Computed values

- N$_{2}$H$_{4}$ adsorbed at the a-Al$_{2}$O$_{3}$ surface with an F density of 7.2 per nm², coverage 0.90 per nm², intact: ωB97M-V//r2SCAN+rVV10 (remark: not checked against measurements; one small patch, and a learned potential made the glass; the surface is metastable, as it has a lower form) adsorption energy (negative if bound) -1.85 eV
- Fe (Im-3m, No. 229), in tension along [100], other stresses relaxed: PBEsol (remark: functionals differ widely for this metal) true tensile stress (at 15% tensile strain) 16.1 GPa, true tensile stress (at 16.2% tensile strain) 16.6 GPa, true tensile stress (at 17.5% tensile strain) 16.8 GPa, true tensile stress (at 18.6% tensile strain) 16.9 GPa, true tensile stress (at 20% tensile strain) 16.7 GPa, true tensile stress (at 22.5% tensile strain) 15.5 GPa
- the gas-phase ion-pair formation e⁻ + AsCl2(OEt) → AsCl(OEt)⁺ + Cl⁻ + e⁻: CCSD(T)//ωB97X-D3(BJ) (remark: not checked against measurements) thermochemical threshold energy at 0 K 7.44 eV
- bare Cu(111), surface Cu atom (bonded to 9 Cu, and to Ti of the adsorbate; 0.2 Å below the adsorbate-free surface's top heavy atom) beside intact adsorbed TiBr4, coverage 1.14 per nm²: r2SCAN ΔSCF on r2SCAN+rVV10 geometries (remark: its lab check passed, but had no case like this) core-level Cu 2p3/2 binding energy (from the Fermi level, calibrated to one measured line) 933.23 eV, core-level Cu 2p3/2 binding-energy shift (relative to the substrate's own line) 0.43 eV, initial-state part of the Cu 2p3/2 shift (relative to the substrate's own line) 0.72 eV, final-state (screening) part of the Cu 2p3/2 shift (relative to the substrate's own line) -0.29 eV
- gaseous IrCp(py), name: (cyclopentadienyl)(pyridine)iridium: ωB97M-V without VV10//ωB97X-D3(BJ) dipole moment 3.54 D
- amorphous InGaZnO$_{4}$ quenched at 3 K/ps, O atom (bonded to 1 In, 2 Ga and 1 Zn; 2.54 Å from the defect) at an O vacancy holding two H (charge 0; as two H on metals; the missing O was bonded to 3 In and 1 Zn; nearest metals Zn at 1.9 Å, In at 2.2 Å, In at 2.2 Å, In at 2.3 Å and Ga at 3.1 Å): r²SCAN (remark: such values missed their lab check; a learned potential made the glass) quadrupole coupling C_Q of ¹⁷O 2.97 MHz, field-gradient asymmetry η 0.27
- bare Ru(0001), reaction [C2H5O]* + Ru(tmm)(CO)3 → [C2H5O]Ru(tmm)(CO)2* + CO (Ru(tmm)(CO)3 = tricarbonyl(trimethylenemethane)ruthenium) at a full inhibitor layer of ethanol (bound by EtOH → C2H5O* + ½ H2; 5.7 per nm²), 1.57 nm² cell, gas at 10 Pa: transition-state theory on rev-vdW-DF2//r2SCAN+rVV10 (remark: not checked against measurements; from a constrained structure, not a true saddle; the final products' energy is unknown; with estimated vibrations) log10 of the net rate per site in s⁻¹, ignoring competing reactions (150 °C) -43.9, log10 of the net rate per site in s⁻¹, ignoring competing reactions (250 °C) -35.7, log10 of the net rate per site in s⁻¹, ignoring competing reactions (350 °C) -30.2
- yttrium copper germanide (Y$_{2}$CuGe$_{6}$) (Amm2, No. 38), r2SCAN structure, axes b < a < c: r2SCAN + SOC + Boltzmann transport with a constant mean free path (remark: the same calculation in r2SCAN missed its lab check) ordinary weak-field Hall coefficient at 295 K (negative if electron-like) (field along a) 4.97 ×10⁻¹⁰ m³/C, ordinary weak-field Hall coefficient at 295 K (negative if electron-like) (field along b) 11.3 ×10⁻¹⁰ m³/C, ordinary weak-field Hall coefficient at 295 K (negative if electron-like) (field along c) 8.53 ×10⁻¹⁰ m³/C, ordinary weak-field Hall coefficient at 295 K (negative if electron-like) (averaged over directions) 8.28 ×10⁻¹⁰ m³/C
- hydrogen-terminated (100) surface of Si$_{0.5}$Ge$_{0.5}$ in the 2×1 reconstruction, each dimer atom singly capped, following adsorption of 19.6 oxygen atoms per square nanometer, removal of one surface atom as GeH(g), 1.23 nm² cell: rev-vdW-DF2//r2SCAN+rVV10 (remark: not checked against measurements; a rebuilt layer, which a real surface needn't reach; an upper bound; one random arrangement of the alloy) removal energy (at the easiest site found, with any ligands taken from the surface) 2.11 eV
- the gas-phase silylation TaCl5 + SiH2Cl2 → Ta(SiHCl2)Cl4 + HCl: transition-state theory with Eckart tunneling on PW6B95-D3(BJ)//ωB97X-D3(BJ) (remark: not checked against measurements) log10 of the rate constant in cm³ molecule⁻¹ s⁻¹ (100 °C, high-pressure limit) -34.6, log10 of the rate constant in cm³ molecule⁻¹ s⁻¹ (200 °C, high-pressure limit) -30.4, log10 of the rate constant in cm³ molecule⁻¹ s⁻¹ (300 °C, high-pressure limit) -27.5, log10 of the rate constant in cm³ molecule⁻¹ s⁻¹ (400 °C, high-pressure limit) -25.5
- gas-phase dissociative ionization e⁻ + GeH(NMe2) → Ge(NMe2)⁺ + H + 2 e⁻: r2SCAN-D4//ωB97X-D3(BJ) (remark: not checked against measurements) thermochemical threshold energy at 0 K 9.44 eV
- SrIn$_{4}$ intermetallic (C2/m, No. 12), r2SCAN structure, axes b < c < a: LAK product ρλ of resistivity and mean free path (constant mean free path, from the conductivity's mean over directions) 26.1 ×10⁻¹⁶ Ω m²